First-principles data

Q: What does DFT (r2SCAN) give for MnCo8Ir3B4 (Pm)?
A: The formation enthalpy is -0.17 eV per atom.

Task: estimate the r²SCAN+U result for BaCu2Ni2F12 (Pn-3).
Answer: formation enthalpy -2.33 eV per atom

Q: What does r²SCAN+U give for cubic PbNi6O8 (Fm-3m)?
A: The formation enthalpy is -1.08 eV per atom.

Q: What does DFT (r2SCAN) give for cubic Ba4Be4Si19 (P-43n)?
A: The formation enthalpy is -0.18 eV per atom.

Task: estimate the DFT (r2SCAN) result for triclinic Ni3ScF15 (P-1) (treated as non-magnetic).
Answer: formation enthalpy -2.06 eV per atom

Q: What does DFT (r2SCAN) give for trigonal CrGe4 (P-3m1)?
A: The formation enthalpy is 0.03 eV per atom.

Task: estimate the DFT (r2SCAN) result for cubic Pa3Si (Pm-3n).
Answer: formation enthalpy 0.00 eV per atom

Q: What does r²SCAN+U+rVV10 give for triclinic CrMoF7 (P1)?
A: The formation enthalpy is -2.84 eV per atom.

Q: What does HSE06+D3 give for CoSiTe4 (P2/m)?
A: The formation enthalpy is -0.13 eV per atom.

Task: estimate the r²SCAN+rVV10 result for rhombohedral Sc(H2PO4)3 (R3c).
Answer: formation enthalpy -2.06 eV per atom

Task: estimate the DFT (r2SCAN) result for orthorhombic Al2ZrN3 (Immm).
Answer: formation enthalpy -1.33 eV per atom

Task: estimate the r²SCAN+rVV10 result for hexagonal BiCuInSe4 (P63/mmc).
Answer: formation enthalpy -0.44 eV per atom